When Ge on In's site at the perfect screw dislocation in InP (F-43m) (Burgers vector 1/2⟨110⟩, line along ⟨110⟩, core structure: glide set, reconstructed with a double period, one defect per 16.7 Å of line) is calculated with HSE06 on r2SCAN geometries (remark: the same calculation in r2SCAN missed its lab check in Si), the binding energy to the dislocation (positive = attractive) at a Fermi level 0.55 eV above the VBM is 0.31 eV and the binding energy to the dislocation (positive = attractive) at a Fermi level 1.25 eV above the VBM is 0.56 eV. We ran r2SCAN on an In atom (bonded to 5 O; to 6 O without the defect; 2.50 Å from the defect) at an O vacancy (charge 0; the missing O was bonded to 2 In and 2 Ga; nearest metals Ga at 1.7 Å, In at 2.3 Å, Ga at 2.4 Å, In at 2.5 Å and Ga at 3.5 Å) in amorphous In-Ga oxide (In:Ga = 3:1) (remark: such values missed their lab check, which had only other elements; a learned potential made the glass; the structure isn't a minimum in HSE06; it may ionize in a larger cell) and found that its C_Q(¹¹⁵In) is -250 MHz and its quadrupolar asymmetry is 0.61.